First-principles data

Task: estimate the HSE06 result for trigonal TiSi2C3 [No. 156].
Answer: calculated minimum vertical band gap 2.025 eV

Task: estimate the BEEF-vdW result for tetragonal WRh2Cu [No. 139].
Answer: enthalpy of formation -0.1 eV/atom

Q: What does mTASK give for tetragonal AgCdHgGaTe4 [No. 82]?
A: The average electron effective mass is 0.08 m0.

Q: What does SevenNet-0+D3(BJ) (machine-learned potential) give for monoclinic SrZn2F6 [No. 12]?
A: The enthalpy of formation is -2.8 eV/atom.

Q: What does HLE17 give for Al2S2Se [C2/m]?
A: The hole conductivity effective mass (directional harmonic mean) is 0.779 m0.

Task: estimate the sX-LDA result for orthorhombic HfSnO4 [No. 65].
Answer: calculated band gap 4.3 eV

Q: What does r2SCAN give for tetragonal NiPt5Fe2 [No. 139] (-2.4% (001) biaxial strain)?
A: The lowest q = 0 optical phonon frequency ν_opt (minus sign if imaginary) is 61.35 cm^-1.

Task: estimate the PBEsol result for CsCl-type cobalt monosilicide (+0.5% axial strain in the [001] direction).
Answer: crystallographic density Dx 6.929 g/cm³, avg. NN distance rNN 2.384 Å, minimum distance from Si to its nearest neighbors 2.384 Å, longest Si–X distance (X = first-shell neighbor) 2.384 Å and mean transverse strain ε_trans -0.302 %
Measurements on unstrained CoSi (FeSi type, P213) find a density of 6.506 g/cm³.

Task: estimate the vdW-DF-cx result for rhombohedral Ca2RuZn3 [No. 166].
Answer: density of states N(E) averaged over approximately EF ± 0.4 eV 0.507 states/eV per atom

Q: What does PBEsol give for orthorhombic Hf2SeS [No. 74]?
A: The volume per atom is 18 Å³/atom.

Task: estimate the PET-OMAD-S (machine-learned potential) result for CuAu-type NbIr (-1.6% (110) biaxial strain).
Answer: lowest q = 0 optical phonon frequency ν_opt (minus sign if imaginary) 150.9 cm^-1

Task: estimate the r2SCAN result for cubic Y3AlN [No. 221] (-1.6% (111) biaxial strain).
Answer: resistivity ρ at 300 K 24 micro-ohm cm

Task: estimate the r2SCAN result for monoclinic PbSi5 [No. 12].
Answer: enthalpy of formation 0.2 eV/atom

Q: What does PET-MAD-S 1.6 (machine-learned potential) give for rhombohedral BaPdAg2 [No. 166]?
A: The lowest q = 0 optical phonon frequency ν_opt (minus sign if imaginary) is 44.79 cm^-1.

Task: estimate the r2SCAN result for hexagonal Ca2SeTe [No. 187] (remark: without LO-TO splitting).
Answer: maximum zone-center phonon frequency (no LO-TO splitting) 219 cm^-1

Task: estimate the r2SCAN result for Hg2SSe [P63mc].
Answer: lowest q = 0 optical phonon frequency ν_opt (minus sign if imaginary) 17.03 cm^-1

Q: What does PET-OMat-S (machine-learned potential) give for chalcopyrite copper gallium ditelluride?
A: The volume per atom is 28 Å³/atom.

Q: What does PBEsol give for TaCu3 [Pm-3m]?
A: The density of states N(E) averaged over approximately EF ± 0.2 eV is 1.489 states/eV per atom and the average electron speed at the Fermi level is 2.414 10⁵ m/s.

Q: What does LDA give for cubic NbRhCu4 [No. 216] (9 GPa)?
A: The density of states N(E) averaged over approximately EF ± 0.2 eV is 0.303 states/eV per atom.

Task: estimate the OFR2 result for orthorhombic V2Fe [No. 63] (remark: doubtful: it includes the strain energy of another functional's geometry).
Answer: enthalpy of formation -0.1 eV/atom

Task: estimate the PBEsol result for monoclinic La2HfZrO7 [No. 8] (5 GPa).
Answer: volume per atom 13 Å³/atom

Task: estimate the LDA result for monoclinic Bi2InSbSe6 [No. 6].
Answer: mixing energy relative to BiSbSe3 and BiInSe3 in the P21/m structure 4.914 meV atom⁻¹

Q: What does r2SCAN give for monoclinic Sr2N2Cl [No. 15]?
A: The density of states N(E) averaged over approximately EF ± 0.2 eV is 0.408 states/eV per atom, the polycrystalline shear modulus in the Voigt-Reuss-Hill approximation is 27.14 GPa, the isotropic Young's modulus in the Voigt–Reuss–Hill (VRH) scheme is 68.70 GPa, the ν (Hill average) is 0.266, the longitudinal sound speed in the polycrystalline material is 4.621 km/s and the transverse acoustic velocity vT in polycrystalline form is 2.610 km/s.

Task: estimate the vdW-DF3-opt2 result for Cd3NCl2I [Pm].
Answer: average electron effective mass 0.16 m0

Q: What does PBEsol give for tetragonal LuScAs2O8 [No. 119] (strained +1.5% in shear between [001] and [100])?
A: The total energy per atom referenced to zero strain is 0.634 meV atom⁻¹ and the τ_shear is 1.124 GPa.

Q: What does r2SCAN give for monoclinic HfTiFe10 [No. 12] (remark: doubtful)?
A: The volume per atom is 13 Å³/atom.

Q: What does PBEsol give for tetragonal Li2ScGaTe4 [No. 82]?
A: The enthalpy of formation is -0.8 eV/atom.

Task: estimate the PET-OMat-S (machine-learned potential) result for trigonal Ba2CaSe3 [No. 164].
Answer: C44 29.34 GPa, ν (Hill average) 0.254, longitudinal sound speed in the polycrystalline material 3.900 km/s, transverse acoustic velocity vT in polycrystalline form 2.240 km/s and Debye temperature from elastic constants 229.6 K

Task: estimate the HSE06 result for trigonal SrMgAg2Si2 [No. 164].
Answer: B0 64 GPa

Q: What does PBEsol+DMFT give for tetragonal La2PdZnAs2O2 [No. 115] (+1.6% (110) biaxial strain)?
A: The calculated band gap is 0.0 eV.

Task: estimate the mBEEF result for tetragonal MoFe2ScN [No. 123] (remark: not the ground state).
Answer: total magnetic moment per atom 0.8 μ_B/atom

Task: estimate the HSE06 result for rhombohedral FeRh2In [No. 166] (remark: not the ground state).
Answer: calculated band gap 0.0 eV